Calculated properties

Crystal & Space group & Case & Method & Remark & Result \\
\hline
monoclinic CaGaAlSe$_{2}$S$_{2}$ & P2$_{1}$, No. 4 & under biaxial strain of -1.6% in the (010) plane & r2SCAN meta-GGA & doubtful: two programs disagree under PBEsol & shortest Ga–X distance (X in the first shell) 2.270 Å \\
monoclinic gallium niobium oxide (GaNbO$_{4}$) & C2/m, No. 12 & - & HSE06 hybrid DFT & - & shortest Ga–X distance (X in the first shell) 1.896 Å; maximum distance from Ga to its first-shell neighbors 2.103 Å \\
monoclinic ordered GaP$_{0.25}$Sb$_{0.75}$ & Cm, No. 8 & - & r2SCAN meta-GGA & - & shortest Ga–X distance (X in the first shell) 2.421 Å; maximum distance from Ga to its first-shell neighbors 2.680 Å \\
monoclinic ordered Al$_{0.6}$Ga$_{0.4}$Sb$_{0.4}$As$_{0.6}$ & Cm, No. 8 & - & HSE06 hybrid DFT & - & shortest Ga–X distance (X in the first shell) 2.458 Å; maximum distance from Ga to its first-shell neighbors 2.631 Å \\
monoclinic ordered In$_{0.5}$Ga$_{0.5}$S$_{0.75}$Se$_{0.25}$ & Cm, No. 8 & - & r2SCAN+D3(BJ) & - & shortest Ga–X distance (X in the first shell) 2.305 Å; maximum distance from Ga to its first-shell neighbors 2.620 Å \\
orthorhombic LiGaSSe & I2$_{1}$2$_{1}$2$_{1}$, No. 24 & under biaxial strain of -2% in the (010) plane & HSE06 hybrid DFT & doubtful: two programs disagree under PBEsol & shortest Ga–X distance (X in the first shell) 2.287 Å \\
monoclinic ordered In$_{0.5}$Ga$_{0.25}$Al$_{0.25}$Se & C2, No. 5 & - & r2SCAN meta-GGA & - & shortest Ga–X distance (X in the first shell) 2.424 Å; maximum distance from Ga to its first-shell neighbors 2.428 Å \\
Ag2Ga2STe3 & C2 & - & HSE06 hybrid DFT & - & shortest Ga–X distance (X in the first shell) 2.329 Å; maximum distance from Ga to its first-shell neighbors 2.638 Å \\